{"compound": "underdense amorphous InGaZnO4 of density 4.75 g/cm³", "system": "Ga atom (bonded to 4 O; 2.75 Å from the defect) at an O vacancy (charge +2; the missing O was bonded to 1 In, 1 Ga and 1 Zn; nearest metals In at 2.3 Å, Zn at 2.4 Å, Ga at 2.7 Å, Zn at 2.9 Å and Zn at 3.5 Å)", "method": "LAK on r²SCAN geometries", "remark": "such values missed their lab check; a learned potential made the glass; includes a lasting rearrangement of the glass", "quadrupole interaction constant C_Q of the ⁷¹Ga nucleus [MHz]": 21.7}